crystal  symmetry  case  theory  remark  result
tetragonal Mg4In2N (110)  I41/amd  6.2 Å film  DFT (LDA)  -  theoretical energy gap 0.00 eV
Mg2Pd5Ag2Au3  C2/m  -  EAM (force field)  -  bulk modulus B 135 GPa
monoclinic Ti2NbGe  P21/m  -  DFT-PBEsol  -  theoretical energy gap 0.00 eV
T′-La2CuO4  I4/mmm  Mo substituting for La, 1 in 10  DFT-HSE06  -  mean density of states in a window of roughly ±0.4 eV centred on E_F 0.047 states/eV per atom; spin polarization near the Fermi level -92.01 %; total spin moment per cell 2 μ_B
trigonal BaSr2Pb2Nb4O15  P3m1  -  DFT-r2SCAN  -  volume per atom 13.7 Å³/atom
monoclinic ordered Cd0.2Hg0.4Zn0.4Te (100)  C2  10.0 Å film  DFT-PBEsol  -  theoretical energy gap 1.29 eV
orthorhombic Ga3NPAs (010)  Imm2  5.5 Å film  DFT-HSE06  -  surface energy σ 0.81 J/m²
orthorhombic CaIn2SnBi2  Pmc21  -  N12  doubtful: it includes the strain energy of another functional's geometry  formation energy per atom -0.20 eV/atom
orthorhombic SiS2  Ibam  Br at the S position, 1 in 32  DD-r²SCANH  -  theoretical maximum bandgap in the neighbourhood of the Fermi energy 2.847 eV; theoretical ε(lowest unoccupied) − ε(highest occupied) 2.150 eV; total spin moment per cell 1 μ_B; maximum site-projected spin moment 0.166 μ_B
monoclinic BiIn3Se6 (010)  P21/m  4.1 Å film  DFT-HSE06  -  theoretical minimum direct band gap 2.305 eV
tetragonal Y2FeZnC  P4/mmm  Ni at the Fe position, 1 in 6  DFT-PBEsol  -  mean density of states in a window of roughly ±0.4 eV centred on E_F 0.506 states/eV per atom
Pb3GeO8  P2  -  DFT-PBEsol  -  formation energy per atom -1.09 eV/atom
cubic Ba2RuFeO6  Fm-3m  Mn at the Fe position, 1 in 4  DFT-r2SCAN  not the ground state; doubtful: it includes the strain energy of another functional's geometry  energy of substitution -0.89 eV
monoclinic Ga2AlBAs4  Cm  S at the As position (site 1 of 4), 1 in 36  DFT-r2SCAN  doubtful  energy of substitution -0.04 eV
cubic Mn3Co  Pm-3m  Ir at the Co position, 1 in 8  DFT-PBEsol  doubtful  cell parameter a 3.458 angstrom; ⟨d_NN⟩ (dopant site, 12-fold coordination) 2.505 angstrom; relative variation of the volume per atom 1.556 %
orthorhombic Y3MoC3  Cmcm  -  DFT-HSE06  -  mean density of states in a window of roughly ±0.4 eV centred on E_F 0.352 states/eV per atom
ScRhCoSi2  I-4m2  (100) surface, 3.8 Å film  DFT-r2SCAN  -  mean nearest-neighbour distance 2.332 angstrom; distance between the top and bottom atomic planes of the slab 3.147 angstrom; shortest interatomic distance 2.215 angstrom
tetragonal AgCu7 (100)  I4/mmm  3.7 Å film  DFT-r2SCAN  -  mean nearest-neighbour distance 2.454 angstrom; distance between the top and bottom atomic planes of the slab 2.845 angstrom; shortest interatomic distance 2.405 angstrom
Ti2Pd9Ge  P4/mmm  Li substituting for Pd (site 3 of 4), 1 in 36  DFT-r2SCAN  -  mean density of states in a window of roughly ±0.4 eV centred on E_F 0.356 states/eV per atom
monoclinic IrNi5 (100)  C2/m  15.0 Å film  DFT-HSE06  doubtful: the cells may be in different spin or electronic states, so their differences needn't come from the stated change  mean density of states in a window of roughly ±0.2 eV centred on E_F 0.188 states/eV per atom; spin polarization near the Fermi level 21.79 %; maximum site-projected spin moment 1.246 μ_B
L12 NbRu3  -  -  GAM  -  volume per atom 14.7 Å³/atom
tetragonal HfMoWO9  P4mm  -  DFT-r2SCAN  -  cell parameter a 3.844 angstrom; cell parameter along the c axis 12.05 angstrom; theoretical density 5.615 g/cm3; mean nearest-neighbour distance 1.889 angstrom; avg. distance from Hf to its 5 NNs 1.987 angstrom
trigonal RbNaPtF6  P312  neutral missing F atom, 27-atom cell, from the pure elements  DFT-HSE06  doubtful: it includes the strain energy of another functional's geometry  ΔE_f 3.33 eV
InGaAlN3  P63mc  neutral In-on-Al antisite, 48-atom cell  HSE12  -  theoretical maximum bandgap in the neighbourhood of the Fermi energy 2.441 eV; theoretical ε(lowest unoccupied) − ε(highest occupied) 2.441 eV
TaMo2WSe8  Pmm2  -  r²SCAN+rVV10  doubtful: it includes the strain energy of another functional's geometry  formation energy per atom -0.75 eV/atom
Sr3ScTi2O9  P-3m1  neutral Sr vacancy (site 1 of 2), 30-atom cell, from the pure elements  DFT-r2SCAN  -  ΔE_f 10.07 eV
orthorhombic ordered Cd0.5Zn0.5O (110)  Cmc21  9.1 Å film  DFT-PBEsol  doubtful: the cells may differ in a second way, such as a distortion that only some of them made, so their differences needn't come from the stated change  surface energy σ 0.87 J/m²
D019 WIr3  P63/mmc  (10-10) surface, 4.8 Å film  MACE-MPA-0 (machine-learned potential)  -  surface energy σ 2.90 J/m²
monoclinic ZnBi2F8  C2/m  -  WC  -  harmonic mean of the directional hole effective masses 1.528 mₑ
monoclinic CdInGaO4  Cm  neutral missing O atom (next to 1 Cd, 1 Ga and 2 In), 28-atom cell  B1WC  -  theoretical maximum bandgap in the neighbourhood of the Fermi energy 1.608 eV; theoretical ε(lowest unoccupied) − ε(highest occupied) 1.608 eV
Cs3Ag2I  C2/c  -  DFT-HSE06  -  volume per atom 60.1 Å³/atom
triclinic ordered In0.25Ga0.75Te0.25Se0.75  P1  P at the Se position (site 6 of 6), 1 in 12  BEEF-vdW  doubtful: the moment doesn't fit the electron count, so bands are partly filled on this k-mesh  theoretical ε(lowest unoccupied) − ε(highest occupied) 0.000 eV